DFT results

NdSbTe3Y in Pm was studied in r2SCAN+rVV10, from the Fermi surface, where its mean intraband plasma frequency equals 4.41 eV. Li2PdPt in Pnma was studied in r2SCAN+rVV10, from the Fermi surface, where its mean intraband plasma frequency equals 6.51 eV. Within r2SCAN+rVV10, from the Fermi surface, Y2CoRuI in P63mc is found to have a mean intraband plasma frequency of 1.87 eV. Within r2SCAN+rVV10, from the Fermi surface, La4Sb8Zn3 in P-42m is found to have a mean intraband plasma frequency of 4.23 eV.